Calculated properties

LDA predicts that RuTi2Mg3 (space group P4/mmm, no. 123) has a calculated bandgap of 0.00 eV.